Calculated properties

Calculations on Ta2PdSb3 in P-4m2, No. 115 with vdW-DF2 yield a V/N of 22.7 A^3/atom.
With DFT (r2SCAN), we obtain for Pd3InSnBi in R3, No. 146 a V/N of 20.7 A^3/atom.
With r2SCAN+D3(BJ)-ATM, we obtain for LiCuHfBr6 in R3, No. 146 ([1-100], [0001] shear strain component = +2.25%) a strain-induced change in total energy of 0.218 meV per atom and a stress in shear of 0.115 GPa.
Calculations on In2PAs in P3m1, No. 156 with hybrid DFT (HSE06) yield a density of 5.148 g cm⁻³, a mean distance to the closest neighbouring atom of 2.585 Å, a unit-cell parameter a of 4.238 Å, a unit cell dimension c of 20.87 Å and an average distance from the In site to its 4 nearest neighbors of 2.600 Å.
With DFT (LDA), we obtain for Sc2SeS2 in Pm, No. 6 (remark: doubtful: it includes the strain energy of another functional's geometry) a mixing energy relative to Sc2Se3 and Sc2S3 in the P21/m structure of 4.512 meV per atom.
Calculations on Cd2Br3Cl3 in C2, No. 5 (under an applied pressure of 1 GPa) with vdW-DF-cx yield a calculated energy gap of 2.37 eV.
Calculations on CaCdAl8O14 in C2, No. 5 with DFT-PBEsol yield an electron band mass of 0.43 m₀.
Calculations on BaSr3AsSe2I in Pm, No. 6 with WC (remark: doubtful: it includes the strain energy of another functional's geometry) yield a heat of formation of -1.75 eV/atom.
With PET-MAD-S 1.6 (machine-learned potential), we obtain for Ir4PdAuZn6 in I4/mmm, No. 139 (remark: without LO-TO splitting) a highest optical phonon frequency at Γ of 230 1/cm.
Calculations on Mo2GaC in R3m, No. 160 with hybrid DFT (HSE06) yield a near-Fermi-level density of states (DOS, window half-width ≈ 0.2 eV) of 0.358 states/eV per atom and a Fermi-surface average of vF of 6.043 10⁵ m/s.
With MACE-MPA-0 (machine-learned potential), we obtain for MgV2S6 in C2/m, No. 12 (remark: doubtful: it relaxed to a cell whose proportions differ from the given one's by over 8%) a V/N of 24.6 A^3/atom.
Calculations on Cd4Zn3S5Te2 in R3m, No. 160 (under an applied pressure of 4.5 GPa) with hybrid DFT (HSE06) yield a calculated Eg^dir of 0.429 eV.
Calculations on LaInO3 (lanthanum indate) in P6_3/mmc, No. 194 (+1.2% (0001) biaxial strain) with M06 yield a calculated energy gap of 3.96 eV.
Calculations on Ba2SbNbO6 in C2/m, No. 12 with DFT-PBEsol (remark: without LO-TO splitting) yield a highest optical phonon frequency at Γ of 722 1/cm.
With HISS, we obtain for Rb2NaRhI4Br2 in C2/m (at 2 GPa) a calculated energy gap of 2.28 eV.
Calculations on Ir2NiCuAl4 in Cmmm with MACE-MPA-0 (machine-learned potential) yield a lowest zone-center optical phonon frequency (negative if imaginary) of 87.85 1/cm.
With PET-OMAD-S (machine-learned potential), we obtain for zinc aluminate spinel (-1.5% uniaxial strain parallel to [110]) a strain-induced change in total energy of 1.913 meV per atom and a uniaxial tensile stress (negative in compression) of -4.240 GPa.
With DFT-PBEsol, we obtain for Ta2WRu in Fm-3m a V/N of 15.9 A^3/atom.
Calculations on TiRuIr6 in P4/mmm, No. 123 with DFT-PBEsol yield a heat of formation of -0.34 eV/atom.
With hybrid DFT (HSE06), we obtain for AgCd2InS4 in I-42m a unit-cell parameter a of 5.905 Å, a unit cell dimension c of 11.55 Å, a density of 4.749 g cm⁻³, a mean distance to the closest neighbouring atom of 2.506 Å, a minimum distance from Ag to its nearest neighbors of 2.583 Å and a first-shell Ag bond distance (max.) of 2.583 Å.
Calculations on MoSiGe in P3_212, No. 153 (-0.75% (0001) biaxial strain) with hybrid DFT (HSE06) yield a strain perpendicular to the (0001) plane of 0.459 %.
Calculations on Hf3MoCN3 in Amm2 with vdW-DF3-opt1 yield a calculated energy gap of 0.00 eV.
With DFT-PBEsol, we obtain for KRbLaYTe4 in P2/m, No. 10 (-1.6% (001) biaxial strain) a calculated energy gap of 1.20 eV.
Calculations on Cu2HgZrSe2Te2 in Fmm2, No. 42 (+2% (100) biaxial strain) with DFT (r2SCAN) yield a strain-induced change in total energy of 5.470 meV per atom and a mean in-plane stress (negative in compression) of 1.605 GPa.
With DFT (LDA), we obtain for CuAlTe2 (copper aluminum ditelluride) in R-3m, No. 166 a near-Fermi-level density of states (DOS, window half-width ≈ 0.2 eV) of 0.463 states/eV per atom and a Fermi-surface average of vF of 6.074 10⁵ m/s.
With r2SCAN+D3(BJ)-ATM, we obtain for VSe2 (vanadium diselenide) in R-3m, No. 166 a V/N of 21.0 A^3/atom.
With hybrid DFT (HSE06), we obtain for Sr6AgN in C2/m, No. 12 a heat of formation of -0.19 eV/atom.
Calculations on LiLa2AuO2Te2 in P-4m2, No. 115 (biaxially strained by +1.5% in the (001) plane, cell otherwise fixed) with r2SCAN+D3(BJ) yield a lowest zone-center optical phonon frequency (negative if imaginary) of 29.74 1/cm, an average high-frequency dielectric constant of 7.648 and a directionally averaged long-wavelength refractive index of 2.765.
With DFT (r2SCAN), we obtain for TiPd2Cu in I4/mmm, No. 139 (fixed HfPd2Cu cell) a ρλ figure of merit for c-axis transport of 11.18 10⁻¹⁶ Ω m².
With DFT (r2SCAN), we obtain for BeHgMg2Te4 in R3m a heat of formation of -0.63 eV/atom.
With MS2, we obtain for MgHg3Se4 in Pm-3m, No. 221 a calculated energy gap of 0.00 eV.
Calculations on RuTiAl in I4mm, No. 107 ([110], [001] shear strain component = +2.25%) with PBEsol+DMFT yield a largest long-lived d-shell local moment in the paramagnetic state of 0.301 Bohr magnetons, a max. instantaneous d moment of 1.613 Bohr magnetons and an effective mass enhancement of 1.234.